r²SCAN+rVV10 run on isolated slab with 3 metal-atom layers built from bulk ferroelectric Pca21 HfO₂ in the (111) orientation, polar along c, each face carrying 4 H₂O per 45 Å² surface cell (remark: not checked against measurements) finished: energy of the parent bulk crystal relative to the bulk monoclinic (P21/c) phase = 44.8 meV per cation
HSE06 on r²SCAN+rVV10 geometries run on isolated slab with 2 metal-atom layers built from bulk ferroelectric Pca21 Hf₀.₅Zr₀.₅O₂ in the (111) orientation, both faces modified, each with 4 × (2 F replacing one O) per 45 Å² cell, Hf and Zr occupying alternate planes, polar along c (remark: not checked against measurements) finished: energy of the parent bulk crystal relative to the bulk monoclinic (P21/c) phase = 66.5 meV per cation